Computed values

Ni₃In₂Sn in P6/mmm / SG4 / volume per atom: 16.7 Å3/atom
Mg₄ZnS₃Se₂ in R3m, (0001) biaxial strain, ε = -1% / PBEsol / volume per atom: 22.9 Å3/atom
MoPt₄ in I4/m, (001) biaxial strain, ε = -0.5% / HSE06 / volume per atom: 14.9 Å3/atom
MnFeAl₂ in P4/mmm, (100) biaxial strain, ε = +2% / HSE06 / volume per atom: 13.9 Å3/atom
Eu₂Bi₃ in Immm / r2SCAN / volume per atom: 33.7 Å3/atom
Cd₃Mg₄S₆Se in R3m / optPBE-vdW / volume per atom: 25.0 Å3/atom
Zr2MoAu in Fm-3m, +2% biaxial strain in the (001) plane / PET-OMat-S (machine-learned potential) / volume per atom: 19.5 Å3/atom
CdIn₂SiN₄ in I-42m, under an applied pressure of 5 GPa / MACE-MPA-0 (machine-learned potential) / volume per atom: 13.5 Å3/atom